Simulation summary

| Crystal | Symmetry | Theory | Remark | Highest Γ-point phonon frequency [1/cm] |
|---|---|---|---|---|
| CdSr$_2$O$_3$ | Immm | DFT (r2SCAN) | without LO-TO splitting | 406 |
| NaKSbH | P3m1 | HISS | without LO-TO splitting | 1767 |